Computed values

crystal	theory	remark	activation barrier from the adsorbed reactant [eV]
the reaction CH* → C* + H* on Ru(0001)	optB88-vdW//rev-vdW-DF2	the same calculation in rev-vdW-DF2 missed its lab check	0.90
the reaction CH3CH2C(O)CHCHCHCHCH* → CH3CH2C(O)CHCHCCHCH* + H* on Mo(110)	optB88-vdW//rev-vdW-DF2	the same calculation in rev-vdW-DF2 missed its lab check	0.43
the reaction NH2* → NH* + H* on Ir(111)	r²SCAN+rVV10//rev-vdW-DF2	the same calculation in rev-vdW-DF2 missed its lab check	1.05